## intermetallic Au2Ag7 (space group P-62m), (10-10) surface plane, 20.6 Å thick
HSE12s results
mean density of states in a window of roughly ±0.2 eV centred on EF: 0.243 states/eV per atom

## Cd2Si (space group Fm-3m)
MS-PBEl results
mean density of states in a window of roughly ±0.4 eV centred on EF: 0.234 states/eV per atom

## WCrB2 (space group I41md), (110) surface, 4.3 Å film
HISS results
work function φ: 4.70 eV

## intermetallic CoCu2Al (space group C2/m), (010) surface plane, 5.4 Å thick
r²SCAN results
remark: doubtful
near-EF spin polarization: -18.80 %

## Ni3C (nickel carbide) (space group P6_322), C(i)^×, 24-atom cell, Ni-rich growth conditions
AM05 results
remark: doubtful: it includes the strain energy of another functional's geometry
energy of formation: 0.89 eV

## rutile tin dioxide, Ru(Sn), substituted fraction x = 1/8
GW (G0W0@r2SCAN) results
theoretical widest band gap in the vicinity of the Fermi level: 2.002 eV
theoretical electronic gap between occupied and empty levels: 2.002 eV
experiment: undoped SnO2 (P42/mnm): band gap = 3.47 eV (298 K)

## ordered Ge0.6Si0.4 (space group I-4m2), V(Ge)^× (site 4 of 4), 30-atom cell, Ge-rich growth conditions
r²SCAN results
energy of formation: 3.99 eV

## intermetallic ScFeIn5 (space group Pmmm)
GGA-PBEsol results
mean density of states in a window of roughly ±0.4 eV centred on EF: 0.493 states/eV per atom
max. atomic spin moment ms: 1.766 Bohr magnetons

## CaCdOS (space group Pmm2)
MACE-MPA-0 (machine-learned potential) results
remark: doubtful: the cell and its end members may not have kept one structure
ΔE_mix vs. Pmmn Ca2OS and Pmmn Cd2OS: -22.52 meV per atom

## RuRhPt2Al4 (space group P4mm)
GGA-PBEsol results
mean density of states in a window of roughly ±0.4 eV centred on EF: 0.290 states/eV per atom

## rock-salt TiC (space group Fm-3m), Mg substituting for Ti, 1 in 27
GGA-PBEsol results
mean density of states in a window of roughly ±0.4 eV centred on EF: 0.197 states/eV per atom

## Te (tellurium) (space group Pm-3m)
WC results
mean density of states in a window of roughly ±0.2 eV centred on EF: 0.595 states/eV per atom
average Fermi velocity: 15.21 10⁵ m/s